Computed values

Formula; System; Functional; Remark; Quadrupole coupling constant C_Q of ¹¹⁵In [MHz]
low-density amorphous InGaZnO4 (4.75 g/cm³); In atom (bonded to 6 O at 2.09 to 2.48 Å), pristine structure from quench run 2; HSE06 on r2SCAN geometries; "such values missed their lab check, which had only other elements; a learned potential made the glass"; -227